Simulation summary

With r2SCAN+SOC, we obtain for neutral Au_Zn in AuPd₂Zn in P4/mmm (32-atom cell, μi = μi(pure element)) (remark: doubtful: it includes the strain energy of another functional's geometry) an energy of formation of 1.21 eV.
Calculations on a (110)-oriented surface of CoO₄V in Cmcm (film thickness 13.5 Å) with DFT-PBEsol yield a magnetic moment of 0.11 μB/atom.
With optB88-vdW, we obtain for FeIn₂S₄ in I4̄2m a maximum site-projected spin moment of 3.271 μ_B.
Calculations on a (100)-oriented surface of Rh₃W in Pmmn (film thickness 8.6 Å) with r2SCAN+SOC yield a work function of 5.14 eV.
Calculations on a (100)-oriented surface of LaP₂PdRh in P4/nmm (film thickness 4.2 Å) with hybrid DFT (HSE06) (remark: doubtful: it includes the strain energy of another functional's geometry) yield a specific surface energy of 1.25 J/m2.
With SevenNet-0 (machine-learned potential), we obtain for Hf₄LaO₁₄Y₃ in R3̄m an enthalpy of formation of -3.60 eV per atom.
Calculations on Cu₃Si in Pm3̄m with PET-MAD-S 1.6 (machine-learned potential) yield a mean atomic volume of 11.7 Å3/atom.
Calculations on AsFe₂PSe₂ in P2₁ with DFT-PBEsol yield an enthalpy of formation of -0.45 eV per atom.
Calculations on As₄B₂In₃P in Imm2 with PET-OMat-S (machine-learned potential) yield a Hill shear modulus of 27.96 GPa, a Young's modulus (Voigt–Reuss–Hill average) of 74.03 GPa, a Poisson's ratio νH in the Hill approximation of 0.324, an empirical Vickers hardness estimate of 4.221 GPa, an aggregate compressional wave velocity VP of 4.508 km/s and a shear sound speed (polycrystalline) of 2.300 km/s.
Calculations on a (112̄0)-oriented surface of CaCl₆CsSb in P312 (film thickness 14.0 Å) with BLYP yield a calculated energy gap of 3.32 eV.
With hybrid DFT (HSE06), we obtain for H_O in anatase O₂Ti in I4₁/amd (H doping level: 12.5%) a calculated widest DOS gap near the Fermi level EF of 2.957 eV, a calculated energy separation between the highest filled and lowest empty states of 0.000 eV, a net μ_spin per cell of 0.999 μ_B and a maximum site-projected spin moment of 0.387 μ_B. Experiment gives undoped O2Ti (anatase, I41/amd) a band gap of 3.2 eV (bulk value).
Calculations on the (101) surface of Ti3IrRh2 in P4/mmm (8.4 Å film) with HISS yield a work function of 3.63 eV.
With DFT-PBEsol, we obtain for a (100)-oriented surface of Sc₂Te₃ in Fddd (film thickness 4.1 Å) a specific surface energy of 0.64 J/m2.
With DFT (r2SCAN), we obtain for neutral Ge_Rh (11-fold site) in Ge₂Rh₃Zr in P6₃/mmc (36-atom host supercell) a DOS near EF (about ±0.4 eV) of 0.407 states/eV per atom.
Calculations on CoS₃V in P2₁/m with SevenNet-0 (machine-learned potential) yield a bulk modulus B of 62 GPa.
Calculations on an isolated sheet of HfSSe₃Sn in Pm (2-layer) with HSE06+D3(BJ) yield a calculated energy gap of 0.47 eV.